With HSE06+D3, we obtain for orthorhombic CS$_{2}$ (carbon disulfide) (space group No. 64) (at p = 3 GPa) a computed band gap of 3.40 eV.
Calculations on orthorhombic AgNCO (space group No. 63) with rVV10 (remark: without LO-TO splitting) yield a top zone-centre optical mode of 2131 cm-1.
With DFT (LDA), we obtain for tetragonal In$_{2}$GaAl$_{3}$Sb$_{6}$ (space group No. 115) a hole effective mass m$_{h}$* harmonically averaged over directions of 0.097 m0.
With DFT (LDA), we obtain for rhombohedral RbTlSn$_{2}$Cl$_{6}$ (space group No. 146) (remark: doubtful: it relaxed to a cell whose proportions differ from the given one's by over 8%) a V/N of 28.1 Å^3/atom.